Calculations on Li2AlB5O10 (P21/c) with r2SCAN meta-GGA yield a hull distance of 9 meV per atom, an energy of cohesion of 6.36 eV per atom and a D_calc of 2.28 g cm⁻³. With r2SCAN+rVV10, we obtain for KCaBiBr6 (P-31c) a centroid of the occupied Br 4p PDOS (E_VBM = 0) of -1.19 eV.